We ran DFT-r2SCAN on BiMg₂AlMo₆O₂₄ (Pc) and found that its mass density is 3.73 g/cm^3, its formation energy with respect to competing phases is 44 meV per atom and its E_coh is 5.44 eV atom⁻¹.

When scheelite-type AgReO₄ is calculated with DFT-r2SCAN, the mass density is 7.13 g/cm^3, the formation energy with respect to competing phases is -147 meV per atom and the E_coh is 5.04 eV atom⁻¹. Measurements on it find a density of 7.05 g/cm³ (298 K).

When Zr6AuAl2 (P-62m) is calculated with r²SCAN+rVV10, the mass density is 6.98 g/cm^3, the formation energy with respect to competing phases is 47 meV per atom, the E_coh is 5.63 eV atom⁻¹ and the Fermi-level density of states is 0.85 per eV per atom.

When K₂Si₂O₅ (Pccn) is calculated with DFT-r2SCAN, the mass density is 2.44 g/cm^3, the formation energy with respect to competing phases is 37 meV per atom and the E_coh is 5.51 eV atom⁻¹. When K2Si2O5 (orthorhombic) is measured, the density is 2.46 g/cm³.

We ran DFT-r2SCAN on Zr4GeN2 (Cmcm) and found that its mass density is 7.09 g/cm^3, its formation energy with respect to competing phases is 71 meV per atom, its E_coh is 6.59 eV atom⁻¹ and its Fermi-level density of states is 0.40 per eV per atom.

When LuFeC₂ (Amm2) is calculated with DFT-PBEsol, the mass density is 9.51 g/cm^3, the formation energy with respect to competing phases is -19 meV per atom and the Fermi-level density of states is 0.55 per eV per atom.

When Ni₅Zn₃GaAs (Amm2) (spin polarisation off) is calculated with r²SCAN+rVV10, the mass density is 8.80 g/cm^3, the E_coh is 3.77 eV atom⁻¹ and the Fermi-level density of states is 0.476 per eV per atom.

We ran DFT-r2SCAN on Ca₅Pt₂ (R-3m) and found that its mass density is 4.11 g/cm^3, its formation energy with respect to competing phases is 182 meV per atom, its E_coh is 3.67 eV atom⁻¹ and its Fermi-level density of states is 0.47 per eV per atom.